DFT results

In6P3BiSb2 (P3m1)
functional: HISS
theoretical energy gap: 0.00 eV

tetragonal Rb<sub>4</sub>K<sub>2</sub>OTe<sub>2</sub> (I4/mmm, no. 139)
functional: HSE06
theoretical energy gap: 2.13 eV

tetragonal tripotassium vanadate (I-42m, no. 121), +1% (001) biaxial strain
functional: HSE06
theoretical energy gap: 5.18 eV

tetragonal BSi<sub>2</sub>As (I-42d, no. 122), +0.75% (001) biaxial strain
functional: GW (G0W0@HSE06)
theoretical energy gap: 0.76 eV